NiAuIn2 (R3m)
functional: HSE
frequency of the lowest Γ-point optical mode (negative values denote imaginary frequencies): 50.87 cm⁻¹

HfSe<sub>2</sub> (Pnma, No. 62)
functional: GGA-PBEsol
frequency of the lowest Γ-point optical mode (negative values denote imaginary frequencies): 33.23 cm⁻¹